Simulation summary

Within rVV10, an ultrathin sheet of AsP [P2/m] (1 layer thick) is found to have an EA of 4.08 eV.

The (001) surface of FeTlBr3 [Pnma] (22.6 Å slab) was studied in r2SCAN+rVV10, where its EA equals 3.89 eV.

An ultrathin sheet of PdN2O6 [P2_1/c] (number of layers: 2) was studied in HISS, where its EA equals 4.39 eV.

The (10-11) surface of Mg2SrF6 [P-31m] (13.6 Å slab) was studied in GAM, where its EA equals 1.75 eV.

A (001) film of TlCO2H (about 9 Å thick, with S for the outermost O) was studied in DFT-r2SCAN, where its EA equals 3.57 eV.

The (11-20) surface of BaSrNCl [R3m] (15.7 Å film) was studied in DFT-PBEsol, where its EA equals 1.35 eV.

The (10-10) surface of Sn2CaTe3 [P-3m1] (15.4 Å slab) was studied in DFT-r2SCAN, where its EA equals 3.99 eV.

Within HSEsol+SOC, the (100) surface of TaNO [I4_1md] (7.8 Å slab) is found to have an EA of 4.13 eV.

Within DFT-PBEsol, the (001) surface of MoGe2O6 [C2/c] (10.6 Å film) is found to have an EA of 4.96 eV.

Within DFT-r2SCAN, the (100) surface of Ga3AlBAs5 [Imm2] (7.7 Å film) is found to have an EA of 4.43 eV.

The (11-20) surface of VBaF6 [R-3] (3.7 Å slab) was studied in WC, where its EA equals 5.08 eV.

Within HLE16, an ultrathin sheet of Pb4O2SBr2 [C2/m] (1 layer thick) is found to have an EA of 3.96 eV.